1. La3Al2Tl2Sn2 (space group Cm): DFT-r2SCAN average distance between Tl and its 6 nearest neighbours 3.033 Å, average distance between Al and its 6 nearest neighbours 3.001 Å